1. rhombohedral Au6Rb2SiGe (space group R3m): HSE06 density 9.915 g/cm³, mean distance to the nearest neighbour 2.677 Å, lattice constant a 6.906 Å, lattice constant c 17.68 Å, mean distance from Si to its 6 nearest neighbours 2.518 Å, mean distance from Ge to its 6 nearest neighbours 2.601 Å
2. monoclinic Ag4Se3S (space group Pm): r²SCAN density 6.796 g/cm³, mean distance to the nearest neighbour 2.525 Å, lattice constant a 6.757 Å, lattice constant b 3.761 Å, lattice constant c 7.334 Å, β of the conventional cell 113.3 °
3. orthorhombic Na3SbS2Se2 (space group Fmm2): HSE06 density 3.370 g/cm³, mean distance to the nearest neighbour 2.585 Å, lattice constant a 9.860 Å, lattice constant b 10.83 Å, lattice constant c 7.619 Å, mean distance from the Sb site to its 4 nearest neighbours 2.408 Å
4. tetragonal CuLaTe2 (space group P-421m): r²SCAN density 5.851 g/cm³, mean distance to the nearest neighbour 2.857 Å, lattice constant a 7.138 Å, lattice constant c 5.099 Å, mean distance from the La site to its 10 nearest neighbours 3.463 Å
5. orthorhombic Pd3Cu3V2 (space group C222): r²SCAN (remark: not the ground state) density 9.443 g/cm³, mean distance to the nearest neighbour 2.642 Å, lattice constant a 5.355 Å, lattice constant b 7.499 Å, lattice constant c 5.359 Å, mean distance from Pd to its 12 nearest neighbours 2.671 Å
6. Ag2ZrF6 (space group P-31m): r²SCAN density 4.938 g/cm³, mean distance to the nearest neighbour 2.115 Å, lattice constant a 5.583 Å, mean distance from the Ag site to its 6 nearest neighbours 2.451 Å
7. tetragonal sodium aluminate (space group I-42d): r²SCAN density 2.807 g/cm³, mean distance to the nearest neighbour 1.909 Å, lattice constant a 5.025 Å, lattice constant c 7.680 Å, mean distance from the Al site to its 4 nearest neighbours 1.763 Å; vs expt.: NaAlO2 (β, Pna21): density 2.693 g/cm³
8. orthorhombic germanium dibromide (space group P212121): rVV10 (remark: doubtful) density 4.236 g/cm³, lattice constant c 8.221 Å
9. hexagonal PdPtZr2Ge2 (space group P-6m2): PBEsol density 10.33 g/cm³, mean distance to the nearest neighbour 2.670 Å, lattice constant a 4.383 Å, lattice constant c 6.077 Å, mean distance from the Ge site to its 3 nearest neighbours 2.530 Å
10. hexagonal ZnSrSi (space group P63/mmc): r²SCAN density 4.206 g/cm³, mean distance to the nearest neighbour 2.760 Å, lattice constant a 4.274 Å, lattice constant c 9.039 Å, mean distance from the Zn site to its 3 nearest neighbours 2.467 Å; vs expt.: density 4.13 g/cm³ (Ni2In type, direct density measurement), a = 4.3, c = 9.02 Å (Ni2In type, X-ray diffraction)
11. orthorhombic Al8RuFe3 (space group Immm): r²SCAN density 5.242 g/cm³, mean distance to the nearest neighbour 2.483 Å, lattice constant a 4.262 Å, lattice constant b 8.452 Å, lattice constant c 8.521 Å, mean distance from Ru to its 14 nearest neighbours 2.721 Å
12. monoclinic CdCu2GeS3Se (space group Cm): HSE06 density 4.844 g/cm³, mean distance to the nearest neighbour 2.316 Å, lattice constant a 7.913 Å, lattice constant b 7.884 Å, lattice constant c 6.629 Å, β of the conventional cell 126.1 °
13. MgSiSe3 (space group R-3): r²SCAN density 4.516 g/cm³, mean distance to the nearest neighbour 2.502 Å, lattice constant a 6.399 Å, lattice constant c 18.00 Å, mean distance from Si to its 6 nearest neighbours 2.470 Å
14. hexagonal ZnPtSr (space group P63/mmc): r²SCAN density 8.211 g/cm³, mean distance to the nearest neighbour 2.781 Å, lattice constant a 4.365 Å, lattice constant c 8.531 Å, mean distance from the Sr site to its 12 nearest neighbours 3.302 Å
15. hexagonal zirconium disulfide (space group P63mc): r2SCAN+D3(BJ) density 3.737 g/cm³, mean distance to the nearest neighbour 2.563 Å, lattice constant a 3.674 Å, lattice constant c 11.81 Å, mean distance from the Zr site to its 6 nearest neighbours 2.563 Å; vs expt.: ZrS2 (hexagonal, P-3m1): density 3.82 g/cm³ (theoretical density)
16. Rb2K2BeP2 (space group R3m): r²SCAN density 2.215 g/cm³, mean distance to the nearest neighbour 2.784 Å, lattice constant a 5.701 Å, lattice constant c 25.58 Å, mean distance from Rb to its 4 nearest neighbours 3.450 Å, mean distance from K to its 4 nearest neighbours 3.443 Å
17. monoclinic CdNbBr4 (space group C2/m): r2SCAN+D3(BJ) density 5.363 g/cm³, mean distance to the nearest neighbour 2.658 Å, lattice constant a 13.73 Å, lattice constant b 3.520 Å, lattice constant c 7.495 Å, β of the conventional cell 116.2 °
18. hexagonal rubidium chloride (space group P63/mmc): r²SCAN density 2.792 g/cm³, mean distance to the nearest neighbour 3.306 Å, lattice constant a 4.539 Å, lattice constant c 8.062 Å, shortest distance from Rb to another atom 3.306 Å; vs expt.: RbCl (cubic, Fm-3m): density 2.8 g/cm³ (given as specific gravity)
19. Ba3MgO (space group Pm-3m), -2% biaxial strain in the (001) plane: r²SCAN density 4.330 g/cm³, mean distance to the nearest neighbour 2.997 Å, shortest distance from Ba to its first shell of neighbours 2.741 Å, longest distance from Ba to its first shell of neighbours 2.886 Å, strain normal to the (001) plane 3.170 %
20. Li4Zn4As3P (space group Cm): HSE06 density 4.595 g/cm³, mean distance to the nearest neighbour 2.529 Å, lattice constant a 15.18 Å, lattice constant b 4.121 Å, lattice constant c 7.137 Å, β of the conventional cell 118.0 °
21. tetragonal ZnV3 (space group P4/mmm): r²SCAN density 6.769 g/cm³, mean distance to the nearest neighbour 2.567 Å, lattice constant a 3.042 Å, lattice constant c 5.786 Å, mean distance from the Zn site to its 14 nearest neighbours 2.794 Å
22. orthorhombic Zn4SSe2Te (space group Cmmm): PBEsol density 6.420 g/cm³, mean distance to the nearest neighbour 2.597 Å, lattice constant a 7.609 Å, lattice constant b 10.66 Å, lattice constant c 3.692 Å, mean distance from the Zn site to its 6 nearest neighbours 2.658 Å
23. orthorhombic Mo6WNb3 (space group Amm2): r²SCAN density 10.59 g/cm³, mean distance to the nearest neighbour 2.740 Å, lattice constant a 4.513 Å, lattice constant b 4.510 Å, lattice constant c 16.00 Å, mean distance from W to its 8 nearest neighbours 2.765 Å
24. BiAlO3 (space group Cm): HSE06 density 7.886 g/cm³, mean distance to the nearest neighbour 1.901 Å, lattice constant a 5.155 Å, lattice constant b 5.133 Å, lattice constant c 4.523 Å, β of the conventional cell 92.33 °; vs expt.: BiAlO3 (perovskite, R3c): density 8.201 g/cm³ (from unit-cell volume)